Calculated properties

Task: estimate the DFT (PBE) result for Zr2Nb3CN4 (Immm, #71).
Answer: longest distance from Zr to its first shell of neighbours 2.274 Å

Task: estimate the DFT (PBE) result for ordered Hf0.25Zr0.75O2 (Amm2, #38) (-2% biaxial strain in the (001) plane).
Answer: longest distance from Zr to its first shell of neighbours 2.057 Å and strain normal to the (001) plane 0.977 %

Q: What does DFT (PBE) give for ferroelectric orthorhombic ZrO2 (+0.75% uniaxial strain along [001])?
A: The longest distance from Zr to its first shell of neighbours is 2.305 Å and the mean transverse strain is -0.171 %.

Task: estimate the PBE+D3(BJ) result for BaZrTe6 (Amm2, #38) (-1.5% biaxial strain in the (001) plane).
Answer: longest distance from Zr to its first shell of neighbours 3.157 Å and strain normal to the (001) plane 0.683 %

Task: estimate the DFT (PBE) result for ordered Hf0.5Zr0.5O2 (Pmmn, #59) (+3% uniaxial strain along [010]).
Answer: longest distance from Zr to its first shell of neighbours 2.105 Å and mean transverse strain -0.931 %

Q: What does DFT (PBEsol) give for ordered Hf0.625Zr0.375N (Cm, #8) (-3% uniaxial strain along [010])?
A: The longest distance from Zr to its first shell of neighbours is 2.313 Å and the mean transverse strain is 0.882 %.

Task: estimate the PBE+D3(BJ) result for ordered Zr0.5Ti0.5Se2 (P2/m, #10) (+3% biaxial strain in the (100) plane).
Answer: longest distance from Zr to its first shell of neighbours 2.688 Å and strain normal to the (100) plane -1.448 %

Task: estimate the r2SCAN meta-GGA result for ZrTa2Si6 (C222, #21).
Answer: longest distance from Zr to its first shell of neighbours 2.882 Å

Q: What does DFT (PBEsol) give for MgLa2ZrO6 (P21/c) (+1.5% uniaxial strain along [100])?
A: The longest distance from Zr to its first shell of neighbours is 2.098 Å and the mean transverse strain is -0.479 %.

Q: What does r2SCAN meta-GGA give for HfZrN2 (Pmma) (-3.6% biaxial strain in the (010) plane)?
A: The longest distance from Zr to its first shell of neighbours is 2.259 Å and the strain normal to the (010) plane is 2.184 %.

Q: What does r2SCAN meta-GGA give for HfZrTiN3 (Imm2) (+1.6% uniaxial strain along [100])?
A: The longest distance from Zr to its first shell of neighbours is 2.304 Å and the mean transverse strain is -0.389 %.

Q: What does r2SCAN meta-GGA give for Ba3ZrTi2O9 (Cmm2, #35) (+0.8% biaxial strain in the (100) plane)?
A: The longest distance from Zr to its first shell of neighbours is 2.122 Å and the strain normal to the (100) plane is -0.435 %.

Q: What does r2SCAN meta-GGA give for Zr2NbWC4 (C2/m, #12) (-1.2% uniaxial strain along [100])?
A: The longest distance from Zr to its first shell of neighbours is 2.328 Å and the mean transverse strain is 0.300 %.

Q: What does r2SCAN meta-GGA give for HfZr2N3 (C2/m, #12) (-1% uniaxial strain along [001])?
A: The longest distance from Zr to its first shell of neighbours is 2.330 Å and the mean transverse strain is 0.274 %.

Task: estimate the DFT (PBE) result for ordered Zr0.25Ti0.75O2 (C222, #21) (+1.5% biaxial strain in the (010) plane).
Answer: longest distance from Zr to its first shell of neighbours 2.114 Å and strain normal to the (010) plane -2.010 %

Task: estimate the DFT (PBEsol) result for CuZr (Cmcm) (+3% uniaxial strain along [001]).
Answer: longest distance from Zr to its first shell of neighbours 3.332 Å and mean transverse strain -0.964 %

Q: What does DFT (PBEsol) give for ZrTaSiGe (Pmm2, #25)?
A: The longest distance from Zr to its first shell of neighbours is 3.181 Å.

Q: What does DFT (PBEsol) give for Nb3ZrCN3 (Pm, #6) (+1.2% biaxial strain in the (001) plane)?
A: The longest distance from Zr to its first shell of neighbours is 2.298 Å and the strain normal to the (001) plane is -0.660 %.

Task: estimate the r2SCAN meta-GGA result for HfZrTi2O8 (P2, #3) (+1% uniaxial strain along [010]).
Answer: longest distance from Zr to its first shell of neighbours 2.166 Å

Q: What does DFT (PBEsol) give for HfZrV2Si2Ge2 (Pmm2, #25) (-1.5% uniaxial strain along [001])?
A: The longest distance from Zr to its first shell of neighbours is 2.931 Å and the mean transverse strain is 0.524 %.

Q: What does DFT (PBEsol) give for Hf3Zr2CN4 (Immm, #71)?
A: The longest distance from Zr to its first shell of neighbours is 2.292 Å.

Task: estimate the DFT (PBE) result for Ba4SrZr5O15 (Cmmm).
Answer: longest distance from Zr to its first shell of neighbours 2.119 Å

Task: estimate the r2SCAN meta-GGA result for ordered Hf0.25Zr0.75Se2 (C2/m, #12) (-1.2% uniaxial strain along [100]).
Answer: longest distance from Zr to its first shell of neighbours 2.965 Å and mean transverse strain 0.232 %

Q: What does DFT (PBE) give for GeZrO4 (P21/m, #11) (+1% uniaxial strain along [010])?
A: The longest distance from Zr to its first shell of neighbours is 2.218 Å and the mean transverse strain is -0.055 %.